B1 ZnO(110) slab, 4.5 Å slab / r2SCAN / calculated E$_{gap}$ 0.00 eV [measured: bulk ZnO (hexagonal): band gap 3.3 eV (4 K, direct)]
CaO$_{4}$(110) slab (space group No. 10), 9.1 Å slab / PBEsol / specific surface energy 0.35 J/m²
Ca$_{4}$Ag$_{2}$ZnGa (space group No. 166) / MACE-MPA-0 (machine-learned potential) / volume 25.5 Å3/atom
PrRuGe (space group No. 129) / HSE03 / net spin moment 0.79 μ_B/atom
Hf$_{3}$Co$_{2}$Au$_{3}$(10$\bar{1}$0) slab (space group No. 189), 12.0 Å slab / r2SCAN / average nearest-neighbor distance ⟨d$_{NN}$⟩ 2.615 angstrom / z$_{max}$ − z$_{min}$ of the slab's atomic positions 10.42 angstrom / minimum distance between any two atoms 2.493 angstrom
V2Pt2S3Se5 (space group Cm), Cl substituting for S (site 2 of 3), 1 in 6 / r2SCAN0 / calculated largest E$_{g}$ near the Fermi energy 1.047 eV / calculated E$_{LUMO}$ − E$_{HOMO}$ 1.047 eV / total spin magnetic moment of the cell 5 μB / maximum local spin moment 1.944 μB
TiSnS$_{4}$ (space group No. 156), neutral missing Ti atom (site 2 of 2), 36 atoms per supercell, pure elements as reference / rev-vdW-DF2 / E$_{form}$ 4.98 eV
InGaSSe (space group No. 160) / PET-OMat-S+D3(BJ) (machine-learned potential) / elastic constant C$_{44}$ 10.86 GPa / Voigt-Reuss-Hill Poisson ratio ν$_{VRH}$ 0.250
stannite-type Cu$_{2}$CdSnSe$_{4}$, Ru substitutional on Sn, sublattice concentration 1/4 / PBEsol / calculated E$_{LUMO}$ − E$_{HOMO}$ 0.000 eV
WAgCu (space group I4mm), (110) surface, 13.5 Å film / PBEsol / density of states within about 0.2 eV of the Fermi energy 0.661 states/eV per atom
InGa$_{7}$Te$_{3}$Se$_{5}$ (space group No. 156) / HLE16 / calculated largest E$_{g}$ near the Fermi energy 0.955 eV / calculated E$_{LUMO}$ − E$_{HOMO}$ 0.955 eV
Ba$_{5}$O$_{4}$(100) slab (space group No. 87), 8.7 Å slab / PBEsol / electron work function 2.06 eV
CsMoO$_{3}$ (space group No. 11) / BLYP / ΔH$_{f}$ -2.27 eV/atom
LiTlCl4 (space group C2/m), sheet, 3 layers / HISS / calculated minimum direct band gap 3.988 eV
PtNiAl$_{3}$ (space group No. 156), Co substitutional on Pt (site 2 of 3), sublattice concentration 1/12 / PBEsol / density of states within about 0.4 eV of the Fermi energy 0.250 states/eV per atom
TiP$_{2}$O$_{6}$F$_{2}$ (space group No. 164) / r2SCAN+D3(BJ) / calculated minimum direct band gap 2.800 eV
Ni2AuCu8, (001) film, about 11 Å thick (on the ordered crystal's own axes), with Li for the outermost Cu / HSE06 / density of states within about 0.2 eV of the Fermi energy 0.281 states/eV per atom
CoCu$_{2}$(001) slab (space group No. 139), 22.0 Å slab / PBEsol / electron work function 4.71 eV
Fe$_{2}$Rh$_{6}$B (space group No. 225) / HSE06 / density of states within about 0.2 eV of the Fermi energy 0.474 states/eV per atom / degree of spin polarisation around E$_{F}$ 36.33 % / maximum local spin moment 3.784 μB
Sr$_{5}$InGa$_{5}$ (space group No. 187), neutral missing Sr atom (14-fold site), 33-atom supercell / r2SCAN / density of states within about 0.4 eV of the Fermi energy 0.561 states/eV per atom
zinc-blende HgSe, Co substitutional on Hg, dopant: Co, 12.5% / MS-B86bl / total spin magnetic moment of the cell 2.969 μB / maximum local spin moment 2.446 μB
Pd$_{5}$Ni(110) slab (space group No. 123), 7.7 Å slab / PBEsol / density of states within about 0.2 eV of the Fermi energy 1.755 states/eV per atom / degree of spin polarisation around E$_{F}$ -37.71 % / maximum local spin moment 0.930 μB
K2BC3N3 (space group Fdd2), O substituting for N (5-fold site), 1 in 12 / HSE06 / ΔE$_{sub}$ -0.67 eV
Mn$_{2}$Fe$_{3}$Ga$_{3}$ (space group No. 47), neutral missing Fe atom (site 2 of 3), 32-atom supercell / PBEsol (remark: doubtful) / total spin magnetic moment of the cell 42.32 μB